La3Sn2Ge2 (space group Immm) was studied in r2SCAN, where its mean interband ε2 from 800 to 2500 nm equals 29. YRu6P4 (space group P-6m2) was studied in r2SCAN, where its mean interband ε2 from 800 to 2500 nm equals 33. Within r2SCAN, Nb2ZnAl3 (space group P63/mmc) is found to have a mean interband ε2 from 800 to 2500 nm of 32. Within r2SCAN, LaScIr (space group P4/nmm) is found to have a mean interband ε2 from 800 to 2500 nm of 24. Within r2SCAN, Sr2Pt4As2P (space group I-4m2) is found to have a mean interband ε2 from 800 to 2500 nm of 23. Within r2SCAN, Sc2V4Si3C3 (space group C2/c) is found to have a mean interband ε2 from 800 to 2500 nm of 43. Within r²SCAN+rVV10, Ba2PtBiN (space group P4/mmm) is found to have a mean interband ε2 from 800 to 2500 nm of 4.1. V2AuGa (space group P4/nmm) was studied in r2SCAN, where its mean interband ε2 from 800 to 2500 nm equals 24. Within r2SCAN, TiVB2 (space group Amm2) is found to have a mean interband ε2 from 800 to 2500 nm of 20. Within r2SCAN, Ba3RhCu (space group P21/m) is found to have a mean interband ε2 from 800 to 2500 nm of 23. NiIr (space group C2/m) was studied in r2SCAN, where its mean interband ε2 from 800 to 2500 nm equals 94. Within r²SCAN+rVV10, NbPtTe5 (space group Cmcm) is found to have a mean interband ε2 from 800 to 2500 nm of 23. Sr2ScZrAs4 (space group P2/m) was studied in r²SCAN+rVV10, where its mean interband ε2 from 800 to 2500 nm equals 13. Within r2SCAN, Sc6PdGe2 (space group P-62m) is found to have a mean interband ε2 from 800 to 2500 nm of 31. Within r2SCAN, ordered Ba0.5Ca0.5AuSn (space group P-3m1) is found to have a mean interband ε2 from 800 to 2500 nm of 17. Within r2SCAN, Zr3Mo (space group Imm2) is found to have a mean interband ε2 from 800 to 2500 nm of 50. Within r2SCAN, TiV4Mo3 (space group P4/mmm) is found to have a mean interband ε2 from 800 to 2500 nm of 41. Within r2SCAN, FeNiPdPt (space group I-4m2) is found to have a mean interband ε2 from 800 to 2500 nm of 34. Y2Cu4InGe3 (space group P-4m2) was studied in r2SCAN, where its mean interband ε2 from 800 to 2500 nm equals 27. Within r2SCAN, Ta3AsSe3 (space group P63/m) is found to have a mean interband ε2 from 800 to 2500 nm of 17. Within r2SCAN, ZrGaSi (space group Cmcm) is found to have a mean interband ε2 from 800 to 2500 nm of 23. Ta6NbRh (space group Amm2) was studied in r2SCAN, where its mean interband ε2 from 800 to 2500 nm equals 41. LaIr2As2 (space group P4/nmm) was studied in r2SCAN, where its mean interband ε2 from 800 to 2500 nm equals 23. Within r2SCAN, Zr3Pt3ZnAl2 (space group Amm2) is found to have a mean interband ε2 from 800 to 2500 nm of 25.